[PBEsol] Al1 In1 N6 Sc4 (C2/m), (010) slab, 9.4 Å thick film: mean NN distance = 2.067 Å, slab thickness between the outermost nuclei = 7.706 Å, minimum nearest-neighbour distance = 1.946 Å
[r2SCAN] chalcopyrite CdGeAs2 (I-42d), (110) surface, 4.3 Å film: mean NN distance = 2.414 Å, slab thickness between the outermost nuclei = 3.244 Å, minimum nearest-neighbour distance = 2.345 Å
[PBE] Al1 Zr2 (I4/mcm), (101) slab, 16.9 Å thick film: mean NN distance = 2.827 Å, slab thickness between the outermost nuclei = 15.21 Å, minimum nearest-neighbour distance = 2.675 Å
[r2SCAN] Al2 N5 Sc3 (C2/m), (100) slab, 17.6 Å thick film: mean NN distance = 2.050 Å, slab thickness between the outermost nuclei = 16.51 Å, minimum nearest-neighbour distance = 1.847 Å
[LDA] Mg1 Se2 Zn1 (R3m), (11-20) slab, 4.0 Å thick film: mean NN distance = 2.369 Å, slab thickness between the outermost nuclei = 2.561 Å, minimum nearest-neighbour distance = 2.333 Å
[PBEsol] Cu3 Sn1 (P63/mmc), (0001) slab, 8.5 Å thick film: mean NN distance = 2.608 Å, slab thickness between the outermost nuclei = 6.744 Å, minimum nearest-neighbour distance = 2.562 Å
[PBE] WGeSi (Cmcm), (100) surface, 9.3 Å film: mean NN distance = 2.550 Å, slab thickness between the outermost nuclei = 7.522 Å, minimum nearest-neighbour distance = 2.529 Å
[PBE] orthorhombic PtSi, (010) slab, 9.1 Å thick film: mean NN distance = 2.394 Å, slab thickness between the outermost nuclei = 7.211 Å, minimum nearest-neighbour distance = 2.353 Å
[PBE] As1 Ga3 Sb2 (P3m1), (11-20) slab, 4.3 Å thick film: mean NN distance = 2.545 Å, slab thickness between the outermost nuclei = 2.912 Å, minimum nearest-neighbour distance = 2.440 Å
[r2SCAN] Cd4 S1 Se1 Te2 (R3m), (11-20) slab, 8.8 Å thick film: mean NN distance = 2.641 Å, slab thickness between the outermost nuclei = 7.612 Å, minimum nearest-neighbour distance = 2.482 Å
[PBEsol] Hf2 S1 (P63/mmc), (10-10) slab, 5.8 Å thick film: mean NN distance = 2.510 Å, slab thickness between the outermost nuclei = 4.428 Å, minimum nearest-neighbour distance = 2.479 Å
[PBEsol] Al4 Ba1 (I4/mmm), (100) slab, 4.5 Å thick film: mean NN distance = 2.828 Å, slab thickness between the outermost nuclei = 2.778 Å, minimum nearest-neighbour distance = 2.619 Å
[PBEsol] C11b MoSi2, (001) slab, 7.8 Å thick film: mean NN distance = 2.521 Å, slab thickness between the outermost nuclei = 6.264 Å, minimum nearest-neighbour distance = 2.504 Å
[PBEsol] Ni2 Sc2 Sn1 (P4/mbm), (100) slab, 3.5 Å thick film: mean NN distance = 2.476 Å, slab thickness between the outermost nuclei = 2.212 Å, minimum nearest-neighbour distance = 2.453 Å
[PBE] C1 N1 Ta1 Zr1 (P3m1), (11-20) slab, 6.3 Å thick film: mean NN distance = 2.116 Å, slab thickness between the outermost nuclei = 4.833 Å, minimum nearest-neighbour distance = 2.050 Å
[PBEsol] B1 ZrN, (110) slab, 8.0 Å thick film: mean NN distance = 2.170 Å, slab thickness between the outermost nuclei = 6.243 Å, minimum nearest-neighbour distance = 2.137 Å
[LDA] Ta1 V2 W3 (Cmmm), (010) slab, 8.9 Å thick film: mean NN distance = 2.617 Å, slab thickness between the outermost nuclei = 6.847 Å, minimum nearest-neighbour distance = 2.582 Å
[PBEsol] B3 AlSb, (110) slab, 13.1 Å thick film: mean NN distance = 2.654 Å, slab thickness between the outermost nuclei = 11.43 Å, minimum nearest-neighbour distance = 2.638 Å
[PBE] Au1 In4 (Ccce), (110) slab, 11.4 Å thick film: mean NN distance = 2.845 Å, slab thickness between the outermost nuclei = 10.54 Å, minimum nearest-neighbour distance = 2.802 Å
[r2SCAN] Pd5 Pt1 Si3 (Amm2), (010) slab, 16.7 Å thick film: mean NN distance = 2.421 Å, slab thickness between the outermost nuclei = 15.13 Å, minimum nearest-neighbour distance = 2.335 Å
[PBE] Al4 Cu1, slab cut parallel to the (001) plane, approx. thickness: 12 Å, orientation: {311} (parent cubic basis), substitution: Sn for outermost Al: mean NN distance = 2.701 Å, thickness excluding van der Waals radii = 11.18 Å, separation between a replacement atom and the closest atom in the rest of the thin film = 2.886 Å
[PBEsol] Al2 Ga1 In1 N4 (I-4), (100) slab, 4.6 Å thick film: mean NN distance = 1.807 Å, slab thickness between the outermost nuclei = 3.449 Å, minimum nearest-neighbour distance = 1.471 Å
[PBE] ε-Ag3Sn, (100) slab, 12.2 Å thick film: mean NN distance = 2.989 Å, slab thickness between the outermost nuclei = 9.986 Å, minimum nearest-neighbour distance = 2.969 Å
[PBEsol] wurtzite AlN (P63mc), (10-10) surface, 8.1 Å film: mean NN distance = 1.823 Å, slab thickness between the outermost nuclei = 6.202 Å, minimum nearest-neighbour distance = 1.768 Å